{"formula": "orthorhombic TaMoN₂", "sg": "Pmm2, orthorhombic", "case": "33% unlike-species pairs, Pmm2 ordering", "xc": "LAK", "remark": "doubtful: it includes the strain energy of another functional's geometry", "relative energy vs. the Pmm2 ordering with 17% heteroatomic pairs [meV/atom]": -0.170}